Compound & Symmetry & Case & experimental value & Functional & Result \\
\hline
CuGaGe2P4 & I-4 & temperature: 300 & - & r2SCAN & lattice thermal conductivity along the most conductive direction at 300 K (BTE, r2SCAN) 51.24 W m⁻¹ K⁻¹; minimum principal component of κ_ph(300 K) from the BTE at the r²SCAN level 48.59 W m⁻¹ K⁻¹; κ_L,max/κ_L,min at 300 K (r2SCAN, BTE) 1.05; direction-averaged phonon thermal conductivity of the isotopically pure crystal at 300 K from the Boltzmann transport equation with r2SCAN 54.53 W m⁻¹ K⁻¹; mean fractional phonon linewidth at T = 300 K from r²SCAN Boltzmann transport calculations 0.6 %; r2SCAN BTE coherent share of κ_lat at 300 K 0.0 % \\
tetragonal YZnAsO & No. 129 & temperature: 300 & - & r2SCAN & lattice thermal conductivity along the most conductive direction at 300 K (BTE, r2SCAN) 6.44 W m⁻¹ K⁻¹; direction-averaged phonon thermal conductivity of the isotopically pure crystal at 300 K from the Boltzmann transport equation with r2SCAN 5.26 W m⁻¹ K⁻¹; four-phonon (4ph) share of scattering among the phonons responsible for heat transport at 300 K from the Peierls–Boltzmann equation in r2SCAN 8 %; Λ_50 at 300 K (phonon BTE, r2SCAN) 14.2 nm \\
zinc blende BP & - & temperature: 300 & thermal conductivity = 540 W/(m K) & r2SCAN & lattice thermal conductivity along the most conductive direction at 300 K (BTE, r2SCAN) 470.78 W m⁻¹ K⁻¹; direction-averaged phonon thermal conductivity of the isotopically pure crystal at 300 K from the Boltzmann transport equation with r2SCAN 524.33 W m⁻¹ K⁻¹; four-phonon (4ph) share of scattering among the phonons responsible for heat transport at 300 K from the Peierls–Boltzmann equation in r2SCAN 2 %; Λ_50 at 300 K (phonon BTE, r2SCAN) 632.9 nm; κ_ph,a (300 K, r2SCAN BTE) 470.78 W m⁻¹ K⁻¹; r2SCAN lattice thermal conductivity κ_L in the b direction at 300 K from the phonon Boltzmann equation 470.78 W m⁻¹ K⁻¹ \\
orthorhombic IrPS & No. 31 & temperature: 300 & - & r2SCAN & lattice thermal conductivity along the most conductive direction at 300 K (BTE, r2SCAN) 71.14 W m⁻¹ K⁻¹; minimum principal component of κ_ph(300 K) from the BTE at the r²SCAN level 42.10 W m⁻¹ K⁻¹; κ_L,max/κ_L,min at 300 K (r2SCAN, BTE) 1.69; direction-averaged phonon thermal conductivity of the isotopically pure crystal at 300 K from the Boltzmann transport equation with r2SCAN 53.74 W m⁻¹ K⁻¹; mean fractional phonon linewidth at T = 300 K from r²SCAN Boltzmann transport calculations 0.3 %; r2SCAN BTE coherent share of κ_lat at 300 K 0.0 % \\